| Formula | Space group | Case | Theory | Remark | Result |
|---|---|---|---|---|---|
| P substituting for Al at the coincidence interface of Al-terminated θ-CuAl2(001) with two sheets of graphene | - | one solute atom per 1.08 nm², matched at 3:20 surface cells, rotated by 15°, graphene strained by 3.5% and -0.4% | rev-vdW-DF2 | not checked against measurements; an idealized interface, with no sites tried inside the graphene | segregation energy at the most stable site, relative to a substitutional site in bulk CuAl₂ (negative = favorable segregation) -0.50 eV |
| monoclinic HfO2 | P21/c | F on O's site next to Sn on Hf's site, charge +1, on the O site with 3 Hf at 2.04 to 2.14 Å, atom: Hf with 6 O at 2.03 to 2.23 Å and 1 F at 2.16 Å, 2.2 Å from the defect | HSE06 ΔSCF on r2SCAN geometries | such values missed their lab check, which had only other elements; the frozen core may make Hf's shifts 10 to 20% too large | Hf 4f binding energy shift with respect to the pristine bulk 0.54 eV |
| diamond cubic Si | Fd-3m | Y on Si's site, charge 0, spin 1/2, about C1 symmetry, nucleus: Y with 6 Si at 2.70 to 3.31 Å, part of the defect, 2.8 Å from the atom with the most spin | PBEsol on HSE06 geometries | sensitive to the k-mesh | site spin magnetisation (Voronoi-cell integration) 0.053 electrons |
| the aqueous cleavage of the Si-H bond of SiH(SiH3)2-H (a cluster model of silicon) by HF2⁻ | - | 3 further explicit waters, etchant at 1 mol/L, associative path | DLPNO-CCSD(T)/CBS//B3LYP-D4 plus ωB97M-V/SMD solvation | this method missed its lab check | effective activation Gibbs energy at 25 °C (maximum rise above the lowest preceding minimum, reactants included) 87.4 kJ/mol; log10 of the per-bond transition state theory rate in s⁻¹ at 25 °C in 1 M etchant -2.5 |
| *SiFI → *SiF + *I on NbSi₂(101̄2) (Si-terminated) | - | - | RPBE//rev-vdW-DF2 | - | activation barrier relative to the adsorbed reactant 0.09 eV |
| low quartz (SiO₂) | - | substitutional C on the O site, charge +1, spin 1/2, about C1 symmetry, nucleus: Si with 4 O at 1.59 to 1.64 Å, 4.24 Å from the atom with the most spin | r2SCAN on HSE06 geometries | this charge is never the stable one; the isotropic part lacks core polarization | Fermi-contact hyperfine coupling a for silicon-29 -9.95 MHz; axial component b of the ²⁹Si hyperfine tensor (A∥ = a + 2b) -0.87 MHz |
| tetragonal (P42/nmc) HfO₂ co-doped with 3.12 at.% Gd and 3.12 at.% Nb (cation basis) | - | stress-free, one quasi-random Hf30GdNbO64 cell | r2SCAN+rVV10 | this method missed its lab check | εr^S (static, mean) 72.3; minimum principal value of the static relative permittivity tensor at fixed strain 17.8; second-largest principal static permittivity at constant strain 92.0; largest principal low-frequency dielectric constant, clamped (fixed strain) 107.1 |
| organosilicate glass (SiCOH) with one methyl group to three Si (modelled as Si30C10O55H30) | - | one N2 molecule, at one cell's lowest site, centred 2.81 Å from the nearest atom of the undisturbed glass, closest contact N to H 2.88 Å | rev-vdW-DF2 on r2SCAN+rVV10 geometries | not checked against measurements; the glass is a bond-switching model | ΔE_sol (free gas → dissolved state, negative if exothermic) -0.20 eV |
| bare W(110) | - | reaction HfCl4 → HfCl3* + Cl* at a full inhibitor layer of butyl(dimethylamino)dimethylsilane (bound by SiMe2(nBu)(NMe2) → SiC8H20N* + ½ H2; 2.0 per nm²), less one molecule per cell,, 1.48 nm² cell | rev-vdW-DF2//r2SCAN+rVV10 | not checked against measurements | ΔE_rxn (separated reactants → adsorbed products) -2.24 eV |
| H adatom on Si-terminated tetragonal MoSi₂(112) at an initial O coverage of 12.1 nm⁻² | - | 1.24 nm² cell | r2SCAN+rVV10//rev-vdW-DF2 | the same calculation in rev-vdW-DF2 missed its lab check on clean surfaces; the surface itself rearranges; the layer has a lower arrangement that the search missed; may include a further rebuilding of the surface | formation energy with H₂(g) as the reference state -0.61 eV; change in adsorption energy relative to the clean surface (positive = weaker binding) 0.02 eV |
| diamond-cubic Ge | Fd-3m | interstitial Fe | r2SCAN meta-GGA | a lower state may be missing | unpaired-electron count n_unp at a net charge of +1 3; unpaired-electron count n_unp at a net charge of 0 2; local magnetic moment on the Fe atom in charge state +1, within its PAW sphere 2.70 Bohr magnetons; local magnetic moment on the Fe atom in charge state 0, within its PAW sphere 2.22 Bohr magnetons |
| hexagonal GaN | - | substitutional Ni on the Ga site, neutral, 3 unpaired electrons, 1e20 defects/cm³, 300 K, relaxation-time approximation | r2SCAN + T-matrix and Boltzmann transport | this method missed its lab check; leaves out scattering by the defect's spin or reorientation | cut-off frequency below which phonon modes account for 50% of the lattice heat conduction 3.2 THz; MFP below which phonons contribute 50% of the lattice thermal conductivity 410 nm |